Computed values

Compound, System, Functional, Remark, Result
interstitial O near the a-HfO2/a-InGaZn4O7 interface, "7.1 Å into the amorphous InGaZn4O7 from interface 1, bonded to 1 In + 1 O + 1 Zn at charge 0, bonded to 1 Ga + 1 In + 1 Zn at charge -2", TASK, one site in one model; a metastable level in HSE06; the glass itself may hold the carrier; the defect moves or rebonds away from this site; the same calculation in HSE06 missed its lab check, transition level above valence band of amorphous InGaZn4O7 (0/-1) 0.79 eV
O vacancy with added N near the amorphous Al2O3/amorphous InGaZn4O7 interface, 0.2 Å into the amorphous InGaZn4O7 from interface 2, HSE06 hybrid DFT, one site in one model; the glass itself may hold the carrier; this method missed its lab check, transition level above valence band of amorphous InGaZn4O7 (+2/0) 1.79 eV